Computed values

We ran r²SCAN on a Zn atom (neighbours O at 1.95, 1.97, 2.11 and 2.14 Å; nearest metal Zn at 2.74 Å; 2.6 Å from the defect) at an O vacancy (charge +1; the missing O was bonded to 1 Ga and 2 Zn; nearest metals Zn at 1.8 Å, Zn at 2.6 Å, Ga at 3.5 Å, Zn at 3.6 Å and Zn at 3.6 Å) in amorphous InGaZnO4 (remark: not checked against measurements; a learned potential made the glass; it may ionize in a larger cell; the isotropic part lacks core polarization; this form is never the stable one in HSE06) and found that its isotropic HFCC of ⁶⁷Zn is 80.0 MHz, its smallest-magnitude principal component of the zinc-67 hyperfine interaction is 71.0 MHz, its ⁶⁷Zn HFC tensor principal value of intermediate magnitude is 78.0 MHz and its ⁶⁷Zn hyperfine coupling Azz (largest-magnitude principal value) is 91.0 MHz.

We ran transition-state theory on ωB97M-V//r2SCAN+rVV10 on the reaction O-H* + Ru(EtCp)2 → O-Ru(EtCp)* + EtCpH (Ru(EtCp)2 = bis(ethylcyclopentadienyl)ruthenium) at a full inhibitor layer of trimethoxy(propyl)silane (bound by Si(nPr)(OMe)3 + H* → SiC5H13O2* + CH4O; 2.8 per nm²) on amorphous SiO2 with 4.1 OH per nm² (1.45 nm² cell, gas at 10 Pa) (remark: not checked against measurements; from a constrained structure, not a true saddle; one patch of a glass that a learned potential made; the final products' energy is unknown; the slab has a lower form; with estimated vibrations) and found that its log10(r_net / s⁻¹) per site at 150 °C, competing reactions neglected is -76.7, its log10(r_net / s⁻¹) per site at 250 °C, competing reactions neglected is -62.7 and its log10(r_net / s⁻¹) per site at 350 °C, competing reactions neglected is -53.2.

When the Pd(Si)-H(i) associate in diamond cubic Si in Fd-3m (charge state -1, C1 symmetry, close to Cs) is calculated with r²SCAN (remark: the structure may be metastable in r2SCAN; the ground state's spin is unsure), the length of the H–Pd bond at the defect center in a supercell of 64 lattice sites with single-k-point sampling is 1.615 angstrom and the net μ_spin is 0 Bohr magnetons.